According to RPBE, a titanium dopant on an indium site (site 2 of 2) in InGa₂As₃ (R3) (1 out of 4) has a total spin moment per cell of 0.913 μB and a highest spin moment of any atom of 0.583 μB.

At the AM05 level, a neutral O interstitial in CsLuAsBr (P-6m2) (32-atom cell) shows a total spin moment per cell of 1.999 μB and a highest spin moment of any atom of 0.479 μB.

According to r²SCAN, a selenium dopant on a chlorine site in CsCl-type KCl (1 out of 16) has a total spin moment per cell of 0.995 μB.

According to GGA-PBE, an oxygen dopant on a nitrogen site in willemite-II Si₃N₄ (I4̄3d) (1 out of 16) (remark: doubtful) has a total spin moment per cell of 0.340 μB and a highest spin moment of any atom of 0.019 μB.

According to optB88-vdW, a nitrogen dopant on an oxygen site (site 2 of 4) in Mg₆ZnO₇ (R3̄m) (14.3% N doping) (remark: doubtful: the moment doesn't fit the electron count, so bands are partly filled on this k-mesh) has a total spin moment per cell of 0.802 μB and a highest spin moment of any atom of 0.768 μB.

According to PBE+D3, Pb substituting for Ga (site 1 of 5) in Ga5InN6 (P3m1) (1 in 15) (remark: doubtful: the moment doesn't fit the electron count, so bands are partly filled on this k-mesh) has a total spin moment per cell of 0.875 μB and a highest spin moment of any atom of 0.217 μB.

According to GGA-PBEsol, a vanadium dopant on a germanium site in GeSi₂N₄ (I4̄2d) (1 out of 4) has a total spin moment per cell of 1 μB and a highest spin moment of any atom of 0.911 μB.

At the revPBE level, a selenium dopant on a chlorine site in K₂ClBr (R3̄m) (25% Se doping) shows a total spin moment per cell of 1 μB and a highest spin moment of any atom of 0.652 μB.

According to GGA-PBEsol, the neutral zirconium vacancy in Li₂ZrTeO₆ (R3) (40-atom supercell) has a total spin moment per cell of 4 μB and a highest spin moment of any atom of 0.523 μB.

According to WC, a nitrogen dopant on an oxygen site in cubic WO₃ (16.7% N doping) has a total spin moment per cell of 0.988 μB and a highest spin moment of any atom of 0.253 μB.

According to optB88-vdW, a mercury dopant on an indium site (site 3 of 3) in In₃AlO₆ (R3) (1 out of 12) has a total spin moment per cell of 1 μB and a highest spin moment of any atom of 0.123 μB.

According to LDA, the neutral bromine vacancy (next to 1 Sb) in Cs₃BiSbBr₉ (P3m1) (28-atom supercell) has a total spin moment per cell of 1 μB and a highest spin moment of any atom of 0.302 μB.

At the GGA-PBEsol level, the neutral tin vacancy in SnSi₃C₄ (P3m1) ((0001) biaxial strain ε = -1.5% (indexed on the ordered crystal's axes), 32 atoms per cell) (remark: doubtful: the moment doesn't fit the electron count, so bands are partly filled on this k-mesh) shows a total spin moment per cell of 0.993 μB and a highest spin moment of any atom of 0.345 μB.

According to WC, the neutral carbon vacancy (site 1 of 6) in PbSi₅C₆ (P3m1) (36-atom supercell) (remark: doubtful: the moment doesn't fit the electron count, so bands are partly filled on this k-mesh) has a total spin moment per cell of 0.556 μB and a highest spin moment of any atom of 0.100 μB.

At the vdW-DF-cx level, a carbon dopant on a nitrogen site in AlBN₂ (P4̄m2) (1 out of 16) shows a total spin moment per cell of 0.999 μB and a highest spin moment of any atom of 0.327 μB.

At the GGA-PBEsol level, a selenium dopant on a chlorine site in a sheet of AlCl₃ (with 4.17% selenium and +1% equibiaxial strain in the sheet plane) shows a total spin moment per cell of 1 μB and a highest spin moment of any atom of 0.520 μB.

At the GGA-PBE level, a neutral Mn-on-Co antisite in MnCoF4 (Cmm2) (24-atom cell) shows a total spin moment per cell of 2 μB and a highest spin moment of any atom of 4.449 μB.

At the LDA level, a tantalum dopant on a zirconium site in HfZrSnSe₆ (P3m1) (1 out of 4) (remark: doubtful) shows a total spin moment per cell of 0.097 μB and a highest spin moment of any atom of 0.030 μB.

At the r²SCAN level, a phosphorus dopant on an oxygen site in anatase-type SnO₂ (I4₁/amd) (1 out of 20) shows a total spin moment per cell of 1 μB and a highest spin moment of any atom of 0.460 μB.

At the GGA-PBE level, an iodine dopant on a sulfur site in a sheet of HfSSe (14.3% I doping) (remark: doubtful) shows a total spin moment per cell of 0.000 μB and a highest spin moment of any atom of 0.000 μB.

According to GGA-PBE, the neutral silicon vacancy (site 1 of 2) in GeSi₃O₈ (Cmmm) (24-atom supercell) (remark: doubtful: the moment doesn't fit the electron count, so bands are partly filled on this k-mesh) has a total spin moment per cell of 3.656 μB and a highest spin moment of any atom of 0.415 μB.

According to GGA-PBE, a fluorine dopant on an oxygen site (site 1 of 3) in thortveitite-type Cd₂V₂O₇ (1 out of 21) has a total spin moment per cell of 1 μB and a highest spin moment of any atom of 0.261 μB.

At the GGA-PBE level, a vanadium dopant on a titanium site in TiSiO₄ (Cmmm) (1 out of 4) shows a total spin moment per cell of 1 μB and a highest spin moment of any atom of 0.786 μB.

At the HSE level, an arsenic dopant on a sulfur site (site 5 of 5) in Cd₆S₅Se (P3m1) (20% As doping) (remark: doubtful) shows a total spin moment per cell of 0.000 μB and a highest spin moment of any atom of 0.000 μB.